DFT results

wurtzite Al0.67Sc0.33N with B on 8.33% of the cation sites, (0001) film at +2% biaxial strain, one quasi-random Al28Sc16B4N48 cell, single domain by r²SCAN+rVV10 (remark: not checked against measurements) => elastic tensor component C11 287 GPa, elastic tensor component C12 138 GPa, elastic tensor component C13 123 GPa, elastic tensor component C33 164 GPa, elastic tensor component C44 113 GPa
Si-H oxidation of SiH3-H by H2O2(aq), 3 further explicit waters, etchant at 1 mol/L, one-step oxidation by LC-ωPBE-D3(BJ)/SMD//B3LYP-D4 (remark: this method missed its lab check) => G(reactant complex) − G(separated reactants) at 25 °C 24.6 kJ mol⁻¹, relative free energy of the TS (Si-H and O-O cleavage with Si-O and H-O formation, separated reactants = 0, 25 °C) 159.8 kJ mol⁻¹, ΔG(separated reactants → product complex) at 25 °C -401.7 kJ mol⁻¹
surface reaction NH3_ads → NH2_ads + H_ads on Mo(110) with 7.1 × 10¹⁴ cm⁻² of preadsorbed F, 1.12 nm² cell by harmonic transition-state theory on RPBE//rev-vdW-DF2 (remark: the barrier may be too high, as the path starts above the reactants' lowest state; the layer rearranges into a higher form than its reference, and a lower one may exist) => decadic logarithm of the forward rate coefficient in s⁻¹ at 200 °C 2.1, decadic logarithm of the forward rate coefficient in s⁻¹ at 300 °C 4.0, decadic logarithm of the forward rate coefficient in s⁻¹ at 400 °C 5.3, log10 of the reverse reaction rate per site in s⁻¹ at unit coverages and 300 °C 2.2
CO/Al3Sc(111) with mixed Al/Sc termination by rev-vdW-DF2 (remark: this method missed its lab check on binding energies; some starts fell apart, so it may be short-lived) => harmonic free energy of adsorption at 10 Pa and 200 °C -0.06 eV, harmonic free energy of adsorption at 10 Pa and 300 °C 0.16 eV, harmonic free energy of adsorption at 10 Pa and 400 °C 0.38 eV
product complex for the gas-phase ligand-exchange reaction In(CH3)3 + AlI3 → In(CH3)2I + Al(CH3)I2, singlet by ωB97X-D3(BJ) => ΔS with respect to the free reactants at 298 K and 1 bar -181.0 J/(mol K), In–I bond length (additional bond between the reactants) 2.85 angstrom, In–I Mayer BO (additional inter-reactant bond) 0.52, net Hirshfeld charge on the first reactant moiety 0.01 e
Si(100)-(2×1), with one F on each dimer atom, C atom (in C2H5; bonded to 2 H and C, and to Si of the surface) of reacted GaEt3 (split into C4H10FGa (with F from the slab, with no bond to the surface) and C2H5 (on Si)), coverage 0.85 per nm² by HSE06 ΔSCF on r²SCAN+rVV10 geometries (remark: not checked against measurements; other products may be lower) => core-level C 1s binding-energy shift (relative to C bonded to 2 H, C and Ga in gaseous GaEt3) 0.62 eV
Sn-substituted Hf0.5Zr0.5O2 (monoclinic, P21/c) with a Sn cation fraction of 6.25%, clamped to the polar phase's (111) plane at 0% biaxial strain, in its own lowest orientation, one quasi-random Hf15Zr15Sn2O64 cell by HSE06 on r²SCAN+rVV10 geometries (remark: not checked against measurements; the monoclinic phase is strongly distorted) => calculated band gap E_g (counting any defect levels) 5.7 eV
AlN(0001), with NH2 on three in four of the top Al atoms and NH3 on the rest, bis(acetylacetonato)dioxomolybdenum adsorbed, 1.00 nm² cell by r²SCAN+rVV10 (remark: crowded by its periodic images; the polar slab has an unscreened field) => d(O_ads–H_surf), shortest 2.17 angstrom, Bader charge of the adsorbate -0.02 e
model structure 4 for the SiO2-on-Si(001) system, Si atom (bonded to 4 Si at 2.29 to 2.40 Å; 1.0 Å into the Si from the interface) in a stack by HSE06 ΔSCF (remark: atoms' shifts narrowly missed their lab check; one small model of the interface; the frozen core made Si's shifts 12% too large in test molecules) => Si 2p core-level shift with respect to the mean binding energy in the silicon interior -0.28 eV
amorphous Ga-Zn oxide (Ga:Zn = 1:1), O atom (bonded to 2 Ga and 1 Zn; 3.86 Å from the defect) at interstitial H (charge +1; as a hydroxyl; nearest metals Ga at 2.3 Å, Zn at 2.3 Å, Ga at 2.4 Å, Ga at 2.6 Å and Zn at 2.8 Å) by HSE06 on r²SCAN geometries (remark: such values missed their lab check; a learned potential made the glass) => ¹⁷O NMR quadrupolar coupling parameter C_Q 6.47 MHz
free pair of neutral carbon and barium atoms, lowest electronic state found, relative to the separate atoms by scalar-relativistic LDA (remark: not checked against measurements) => pair potential V(r) at r = 0.15 Å 10848.2 eV, pair potential V(r) at r = 0.2 Å 6239.3 eV, pair potential V(r) at r = 0.25 Å 3852.2 eV, pair potential V(r) at r = 0.3 Å 2535.5 eV, pair potential V(r) at r = 0.35 Å 1763.1 eV, pair potential V(r) at r = 0.4 Å 1271.5 eV
the gas-phase dissociation WOF2 → WF2 + O by PBE0-D3(BJ)//ωB97X-D3(BJ) (remark: not checked against measurements; a ground state's spin is unsure) => BDE(0 K) 7.40 eV
elementary step WHBr* + * → WH* + Br* on W(110) by harmonic transition-state theory on optB88-vdW//rev-vdW-DF2 (remark: the same calculation in rev-vdW-DF2 missed its lab check on barriers) => decadic logarithm of the forward rate coefficient in s⁻¹ at 200 °C 7.9, decadic logarithm of the forward rate coefficient in s⁻¹ at 300 °C 8.7, decadic logarithm of the forward rate coefficient in s⁻¹ at 400 °C 9.3, log10 of the reverse reaction rate per site in s⁻¹ at unit coverages and 300 °C 11.2
interstitial Na in amorphous ZnSnO3, charge +1, mean over cells by DD-PBE0 on r²SCAN geometries (remark: not checked against measurements; a learned potential made the glass) => barrier to diffuse 10 Å from its lowest-energy site 1.95 eV
ZnInGaO4 in R3m, Hf on In's site, ordered model, charge +1, no free-carrier scattering, averaged over directions by r²SCAN + T-matrix and Boltzmann transport (remark: this method missed its lab check on dopants that give free carriers; the defect's scattering is probably a little low; the real, disordered material conducts heat much less well) => lattice contribution to the thermal conductivity at room temperature with 1 × 10¹⁷ defects per cm³ 24.8 W/(m·K), 300 K lattice thermal conductivity at a defect density of 1E18 cm-3 24.6 W/(m·K), phononic thermal conductivity at room temperature with 1 × 10¹⁹ defects per cubic centimetre 24.0 W/(m·K), lattice thermal conductivity at room temperature for a defect concentration of 1 × 10²⁰ cm⁻³ 21.8 W/(m·K), lattice thermal conductivity at room temperature for a defect concentration of 1 × 10²¹ cm⁻³ 15.3 W/(m·K)
amorphous In-Ga-Zn oxide (In:Ga:Zn = 3:2:1), O atom (neighbours Ga at 1.82 Å (which has 3 O), Ga at 1.89 Å (4 O), In at 2.12 Å (6 O); 3.03 Å from the defect) at an O vacancy (charge +1; the missing O was bonded to 1 In and 2 Ga; nearest metals In at 2.1 Å, Ga at 2.2 Å, Ga at 2.4 Å, Ga at 3.2 Å and In at 3.8 Å) by HSE06 on r²SCAN geometries (remark: not checked against measurements; a learned potential made the glass; this form is never the stable one in HSE06) => isotropic ¹⁷O hyperfine constant a_iso -72.8 MHz, principal value of A(¹⁷O) with the smallest magnitude -62.0 MHz, ¹⁷O hyperfine coupling A_yy (intermediate-magnitude principal value) -62.4 MHz, ¹⁷O hyperfine coupling A_zz (largest-magnitude principal value) -93.9 MHz
NiSi(010) (clean surface, Pnma indexing, b = shortest axis), Cl atom (bonded to Si of the surface) of adsorbed atomic Cl, coverage 0.89 per nm² by PBEsol ΔSCF on r²SCAN+rVV10 geometries (remark: its lab check passed, but had no case like this; the thin slab distorts; the surface is metastable, as it has a lower form) => binding energy E_b of the chlorine 2p3/2 level with respect to the Fermi energy after calibration to one experimental line 198.68 eV
Gd-doped, O-deficient tetragonal ZrO2 (P42/nmc) with Gd on 6.25% of cation sites and compensating vacancies on 1.56% of O sites, clamped to the polar phase's (001) plane at -2% biaxial strain, in its own lowest orientation, one quasi-random Zr30Gd2O63 cell by r²SCAN+rVV10 (remark: not checked against measurements) => minimum pseudocubic lattice parameter 4.986 angstrom, intermediate pseudocubic lattice parameter 5.147 angstrom, longest pseudocubic axis 5.171 angstrom
the gas-phase dissociation BMe2(NCO)⁺ → BMe2⁺ + NCO by ωB97M-V//ωB97X-D3(BJ) (remark: not checked against measurements) => dissociation energy D_0 1.85 eV
Mg and Si co-doped wurtzite AlN (16.7% and 16.7% of cation sites, respectively), (0001) film at -1% biaxial strain, one quasi-random Al32Mg8Si8N48 cell, single domain by DFT (r2SCAN) (remark: not checked against measurements) => piezoelectric constant e33 1.21 C/m2, piezoelectric constant e31 -0.62 C/m2, piezoelectric constant e15 -0.37 C/m2, e31,eff of a substrate-clamped thin film -0.96 C/m2
elementary step AlCl2* + * → AlCl* + Cl* on Ru(0001) by harmonic transition-state theory on r²SCAN+rVV10//rev-vdW-DF2 (remark: the same calculation in rev-vdW-DF2 missed its lab check on barriers) => decadic logarithm of the forward rate coefficient in s⁻¹ at 200 °C 12.1, decadic logarithm of the forward rate coefficient in s⁻¹ at 300 °C 12.1, decadic logarithm of the forward rate coefficient in s⁻¹ at 400 °C 12.2, log10 of the reverse reaction rate per site in s⁻¹ at unit coverages and 300 °C 8.1
antipolar orthorhombic (Pbca) ZrO2 with Gd on 6.25% of the cation sites, Ga on 6.25% of the cation sites and compensating vacancies on 3.12% of the O sites, stress-free, one quasi-random Zr28Gd2Ga2O62 cell by r²SCAN+rVV10 => effective coordination number of oxygen 3.4, mean bond length around O 2.138 angstrom
a-SiO2-coated a-InGaZnO4, O atom (bonded to 1 Ga at 1.84 Å and 2 In at 2.12 to 2.14 Å; 1.3 Å into the amorphous InGaZnO4 from the interface) in a stack by r²SCAN ΔSCF on HSE06 geometries (remark: atoms' shifts narrowly missed their lab check; one small model of the interface) => O 1s core-level shift with respect to the mean binding energy in the a-InGaZnO4 interior -0.23 eV
amorphous SiO2 with 4.1 OH per nm², reaction [CHO2]* + MoO2Cl2 → Cl* + [CHO2]MoO2Cl at a full inhibitor layer of HCOOH (bound by HCOOH + OH* → CHO2* + H2O; 4.1 per nm²), less one molecule per cell,, 1.45 nm² cell by optB88-vdW//r²SCAN+rVV10 (remark: not checked against measurements; one patch of a glass that a learned potential made; the slab has a lower form) => transition-state energy referenced to the reactants at infinite separation 0.58 eV, reaction barrier from the adsorbed state 1.65 eV, ΔE_rxn (separated reactants → adsorbed products) -0.28 eV, reaction energy including product desorption, relative to the separated reactants 0.45 eV